Simulation summary

SeOCl2 (space group P21/c) was studied in r2SCAN+rVV10, where its calculated VBM–CBM gap equals 3.47 eV.

Within DFT-r2SCAN, ordered SrMg<sub>0.5</sub>Zn<sub>1.5</sub>Sn<sub>2</sub> (space group P-4m2) is found to have a cell volume per atom of 25.1 Å³ per atom.

Ru<sub>5</sub>VHf<sub>4</sub> (space group P4/mmm) was studied in DFT-r2SCAN, where its EFG V<sub>zz</sub> (V) equals -4.96 ×10²¹ V/m², its vanadium electric field gradient (EFG) asymmetry parameter equals 0.16, its absolute value of the nuclear quadrupole coupling constant of vanadium equals 6.24 MHz and its highest ν<sub>NQR</sub>(V) equals 1.33 MHz.

PtIrMg<sub>2</sub> (space group Fm-3m) was studied in DFT-r2SCAN, where its small-sphere absorption in water over the 400–700 nm range equals 21 μm²/μm³ and its small-sphere absorption in water over the 700–1350 nm range equals 4.2 μm²/μm³.

CoCs<sub>2</sub>Se<sub>2</sub> (space group Ibam) was studied in DFT-HSE06, where its calculated VBM–CBM gap equals 3.19 eV.

Pd<sub>3</sub>Ca<sub>2</sub>O<sub>8</sub> (space group R-3m) was studied in DFT-r2SCAN, where its bulk modulus B<sub>0</sub> equals 129 GPa.

Within DFT-r2SCAN, ordered ScPt<sub>2</sub>Ga<sub>0.5</sub>Al<sub>0.5</sub> (space group P-3m1) is found to have a Fermi-level density of states of 0.62 per eV per atom.

C<sub>10</sub>H<sub>14</sub>B<sub>2</sub>CdCl<sub>4</sub>N<sub>2</sub>O<sub>4</sub> (space group P-1) was studied in r2SCAN+rVV10, where its EFG V<sub>zz</sub> (Cd) equals -2.43 ×10²¹ V/m² and its cadmium electric field gradient (EFG) asymmetry parameter equals 0.21.